Simulation summary

At the r²SCAN level, Ca$_{8}$Mg$_{8}$As$_{7}$O$_{32}$PF$_{8}$ (201) (C2, No. 5) (remark: perhaps lowered by a distortion) shows a surface formation energy of 0.80 J m-2.